First-principles data

MnFe4PtNi2 (010) (#8), 4.1 Å film
functional: PBEsol
mean nearest-neighbour (NN) spacing: 2.376 Å
film thickness (nucleus to nucleus): 2.991 Å
separation of the closest pair of atoms: 2.300 Å